{"formula": "cubic Ir", "sg": "Fm-3m", "case": "unsupported 3.95-nm-thick nanosheet with (110) faces, made, 29-layer slab at 300 K, current in the [001] direction", "xc": "PBEsol + non-self-consistent spin-orbit coupling on rescaled r2SCAN geometries", "remark": "not checked against measurements; a lower magnetic state may have been missed", "width-normalised ballistic conductance for a chemical potential shift of -0.2 eV [G₀/nm]": 51.9, "width-normalised ballistic conductance for a chemical potential shift of -0.1 eV [G₀/nm]": 53.7, "width-normalised ballistic conductance for a chemical potential shift of +0.1 eV [G₀/nm]": 57.0, "width-normalised ballistic conductance for a chemical potential shift of +0.2 eV [G₀/nm]": 58.0}
{"formula": "tetragonal MoSi2 (molybdenum silicide)", "sg": "I4/mmm", "case": "unsupported 2.94-nm-thick nanosheet with (110) faces, made, slab of 13 atomic layers, ordered N adlayer (5.6 atoms/nm²) on the top surface, 300 K, transport along [1-1-1]", "xc": "PBEsol on rescaled r2SCAN geometries", "remark": "not checked against measurements", "width-normalised ballistic conductance for a chemical potential shift of -0.2 eV [G₀/nm]": 6.01, "width-normalised ballistic conductance for a chemical potential shift of -0.1 eV [G₀/nm]": 6.01, "width-normalised ballistic conductance for a chemical potential shift of +0.1 eV [G₀/nm]": 8.28, "width-normalised ballistic conductance for a chemical potential shift of +0.2 eV [G₀/nm]": 8.61}
{"formula": "tetragonal Pt2Si (platinum silicide)", "sg": "I4/mmm", "case": "unsupported 1.32-nm-thick nanosheet with (101) faces, made, 12-atomic-layer slab, both surfaces Pt-terminated, unrelaxed spacing of 0.82 Å to the subsurface Si layer, T = 300 K, transport along [010]", "xc": "PBEsol on rescaled r2SCAN geometries", "remark": "not checked against measurements", "ballistic Landauer conductance per width [G₀/nm]": 6.91, "ballistic conductance normalised to cross-sectional area [×10¹⁵ S/m²]": 0.408, "ballistic conductance per unit area normalised by its bulk value": 0.816, "σ/σ_bulk (same constant τ)": 0.616}
{"formula": "NbP", "sg": "I41md", "case": "free-standing 0.67 nm thick (100) film, 4 atomic layers, with 2.6 Cl atoms/nm² adsorbed in an ordered layer on the top face, 300 K, current along [001]", "xc": "RPBE on rescaled r2SCAN geometries", "remark": "not checked against measurements", "width-normalised ballistic conductance for a chemical potential shift of -0.2 eV [G₀/nm]": 1.01, "width-normalised ballistic conductance for a chemical potential shift of -0.1 eV [G₀/nm]": 1.71, "width-normalised ballistic conductance for a chemical potential shift of +0.1 eV [G₀/nm]": 1.82, "width-normalised ballistic conductance for a chemical potential shift of +0.2 eV [G₀/nm]": 1.52}